Task: estimate the rVV10 result for ZrTeS4 (space group C2/m).
Answer: lowest ω_opt(Γ) (< 0 if imaginary) 30.81 cm^-1

Q: What does PBEsol give for RuRh5Al6 (space group Immm)?
A: The lowest ω_opt(Γ) (< 0 if imaginary) is 139.8 cm^-1.

Q: What does PET-MAD-S 1.6 (machine-learned potential) give for HgIn4P4S (space group R3m, rhombohedral)?
A: The lowest ω_opt(Γ) (< 0 if imaginary) is 20.78 cm^-1.

Task: estimate the SevenNet-l3i5 (machine-learned potential) result for HfZr2Ga2 (space group P4/mbm, tetragonal).
Answer: lowest ω_opt(Γ) (< 0 if imaginary) 55.04 cm^-1

Q: What does MACE-MPA-0 (machine-learned potential) give for Hf5Mn4Ga (space group P4/mmm, tetragonal)?
A: The lowest ω_opt(Γ) (< 0 if imaginary) is 44.05 cm^-1.

Task: estimate the PBEsol result for Ta6Ni7 (space group R-3m, rhombohedral).
Answer: lowest ω_opt(Γ) (< 0 if imaginary) 63.49 cm^-1

Q: What does MACE-MPA-0 (machine-learned potential) give for PtNi6Zn2 (space group C2/m, monoclinic)?
A: The lowest ω_opt(Γ) (< 0 if imaginary) is 86.33 cm^-1.

Q: What does PBEsol give for La3Ir3Ga2 (space group Cmcm, orthorhombic)?
A: The lowest ω_opt(Γ) (< 0 if imaginary) is 33.62 cm^-1.

Q: What does PET-OMat-S (machine-learned potential) give for PtAgCu5Al (space group R3m, rhombohedral)?
A: The lowest ω_opt(Γ) (< 0 if imaginary) is 74.06 cm^-1.

Q: What does BEEF-vdW give for Ag2RuBr6 (space group R-3, rhombohedral)?
A: The lowest ω_opt(Γ) (< 0 if imaginary) is 24.01 cm^-1.

Task: estimate the PBEsol result for TiNbWAl (space group P4mm, tetragonal).
Answer: lowest ω_opt(Γ) (< 0 if imaginary) 154.8 cm^-1

Task: estimate the PBEsol result for MgSbSe2I (space group C2/m, monoclinic).
Answer: lowest ω_opt(Γ) (< 0 if imaginary) 40.32 cm^-1